Calculated properties

tetragonal Si$_{5}$C$_{3}$Ge$_{2}$ in I-4m2 (+0.8% biaxial strain in the (001) plane) was studied in SCAN, where its electronic density of states near the Fermi level (within about 0.2 eV) equals 0.187 states/eV per atom.

orthorhombic Au$_{2}$FeMn in Pmmm was studied in DFT-PBEsol, where its heat of formation equals 0.12 eV per atom.

Within DFT-PBE, HfMn6Ge4Si2 in P6/mmm is found to have a cell length a of 5.077 Å and a lattice parameter c of 7.969 Å.

rhombohedral Ta$_{3}$Zr$_{2}$ in R-3m was studied in PET-OMat-S (machine-learned potential), where its heat of formation equals 0.13 eV per atom.

orthorhombic Al$_{2}$GaBN$_{4}$ in Amm2 was studied in PBE+D3(BJ), where its mean atomic volume equals 13.2 Å^3/atom.

Zn2STe in P3m1 was studied in DFT-PBEsol, where its density ρ equals 5.138 g/cc, its mean NN distance equals 2.402 Å, its cell length a equals 4.038 Å, its lattice parameter c equals 6.646 Å and its ⟨d$_{NN}$⟩ (Zn site, 4-fold coordination) equals 2.485 Å.

lithium formate monohydrate (LiCH$_{3}$O$_{3}$) was studied in r2SCAN+D4, where its average electron effective mass equals 2.98 m_e.

tetragonal CaK$_{2}$H$_{2}$Br$_{2}$ in P4/mmm was studied in AM05+U (remark: doubtful), where its direction-averaged hole mass m$_{h}$ (harmonic mean) equals 2.020 m_e.